First-principles data

Compound  Space group  Method  Remark  Result
Sn2Al4NiCa2  I4/mmm  r2SCAN  -  enthalpy of formation -0.50 eV/atom
Al4Co5Si  P4/mmm  r2SCAN  -  reflectivity for light of wavelength 450 nm 40 %; reflectivity for light of wavelength 550 nm 44 %; reflectivity for light of wavelength 633 nm 44 %; reflectivity for light of wavelength 650 nm 44 %
Ir3CoY2Si4  P-4m2  r2SCAN  -  Y 4d projected DOS at the Fermi level (states/eV per Y atom) 0.68; Co 3d projected DOS at the Fermi level (states/eV per Co atom) 0.62; Ir 5d projected DOS at the Fermi level (states/eV per Ir atom) 0.42; Si 3p projected DOS at the Fermi level (states/eV per Si atom) 0.34
NiGaSn  F-43m  r2SCAN  metallic, and in good metals electrons carry most of the heat  Wiedemann–Franz estimate of κe at T = 300 K 100 W m⁻¹ K⁻¹; Pugh ratio (K/G) 2.35; longitudinal acoustic velocity 4.64 km/s; speed of sound (transverse waves) 2.42 km/s; average elastic wave velocity vm 2.71 km/s; Debye temperature θD 312 K; minimum lattice thermal conductivity 0.79 W m⁻¹ K⁻¹
Mn2PaTaO8  Imm2  r2SCAN+U  -  enthalpy of formation -2.71 eV/atom
Zn6Ag6Mg  Immm  r2SCAN  -  spectral width of the hyperbolic regime 0.00 eV; average interband dielectric loss factor ε″ over the 800–2500 nm band 48
FrAcSe2  R-3m  r2SCAN+rVV10  -  atomic volume 39.1 Å³/atom
W14VTa  Cmmm  r2SCAN  -  atomic volume 15.8 Å³/atom